| Crystal | Space group | Theory | Result |
|---|---|---|---|
| SrCu₂Au₁₀ intermetallic | No. 69 | r2SCAN | nearest-neighbour bond length d(Cu–Au) 2.65 Å; shortest Au–Au bond length 2.72 Å; nearest-neighbour bond length d(Sr–Au) 3.22 Å |
| Ag₂Mn₃(P₂O₇)₂ | No. 2 | r2SCAN+U | nearest-neighbour bond length d(P–O) 1.50 Å; nearest-neighbour bond length d(Mn–O) 2.13 Å; nearest-neighbour bond length d(Ag–O) 2.36 Å |
| KAc₂TaO₆ (potassium actinium tantalum oxide) | No. 12 | r2SCAN | nearest-neighbour bond length d(Ta–O) 1.84 Å; nearest-neighbour bond length d(Ac–O) 2.46 Å; nearest-neighbour bond length d(K–O) 2.66 Å |
| Li₂TaO₃ (lithium tantalum oxide) | No. 12 | r2SCAN | nearest-neighbour bond length d(Ta–O) 1.97 Å; nearest-neighbour bond length d(Li–O) 2.01 Å |
| MgFe₂Pt₉ intermetallic | No. 123 | r2SCAN | nearest-neighbour bond length d(Fe–Pt) 2.72 Å; shortest Pt–Pt bond length 2.73 Å; nearest-neighbour bond length d(Mg–Pt) 2.76 Å |
| Ca2Pd3Ga5 | Ibam | r2SCAN | nearest-neighbour bond length d(Pd–Ga) 2.50 Å; nearest-neighbour bond length d(Ca–Ga) 3.12 Å |
| CaCd2NpO6 | R3 | r2SCAN+U | nearest-neighbour bond length d(Np–O) 2.07 Å; nearest-neighbour bond length d(Cd–O) 2.22 Å; nearest-neighbour bond length d(Ca–O) 2.29 Å |
| C₁₇H₁₀BrNO₃ | No. 2 | r2SCAN+rVV10 | nearest-neighbour bond length d(C–H) 1.08 Å; nearest-neighbour bond length d(C–O) 1.22 Å; nearest-neighbour bond length d(C–N) 1.33 Å; shortest C–C bond length 1.36 Å; nearest-neighbour bond length d(C–Br) 1.91 Å |
| C5H11KO8S | P21 | r2SCAN+rVV10 | nearest-neighbour bond length d(H–O) 0.97 Å; nearest-neighbour bond length d(H–C) 1.09 Å; nearest-neighbour bond length d(O–S) 1.46 Å; nearest-neighbour bond length d(K–O) 2.73 Å |
| Zr2Ni3Si | R-3m | r2SCAN | nearest-neighbour bond length d(Ni–Si) 2.43 Å; nearest-neighbour bond length d(Zr–Ni) 2.86 Å |
| Zr₃Ni₃Ga₈ intermetallic | No. 12 | r2SCAN | nearest-neighbour bond length d(Ni–Ga) 2.31 Å; nearest-neighbour bond length d(Zr–Ga) 2.84 Å |
| LaYb₄O(BO₃)₃ | No. 8 | r2SCAN | nearest-neighbour bond length d(B–O) 1.38 Å; nearest-neighbour bond length d(Yb–O) 2.27 Å; nearest-neighbour bond length d(La–O) 2.34 Å |
| ordered Ta₀.₅Nb₀.₅S₂ | No. 187 | r2SCAN+rVV10 | nearest-neighbour bond length d(Ta–S) 2.47 Å; nearest-neighbour bond length d(Nb–S) 2.48 Å |
| C₁₄H₂₈N₂O₁₂Zn | No. 2 | r2SCAN+rVV10 | nearest-neighbour bond length d(H–O) 0.98 Å; nearest-neighbour bond length d(H–C) 1.08 Å; nearest-neighbour bond length d(C–O) 1.26 Å; nearest-neighbour bond length d(N–C) 1.34 Å; shortest C–C bond length 1.38 Å; nearest-neighbour bond length d(Zn–O) 2.07 Å |
| La2NiZn3Ge4 | P-4m2 | r2SCAN | nearest-neighbour bond length d(Zn–Ge) 2.46 Å; nearest-neighbour bond length d(Ni–Ge) 2.50 Å; nearest-neighbour bond length d(La–Ni) 3.26 Å |
| TaCoRuRh | Pmmm | r2SCAN | nearest-neighbour bond length d(Co–Ru) 2.66 Å; nearest-neighbour bond length d(Ta–Rh) 2.66 Å |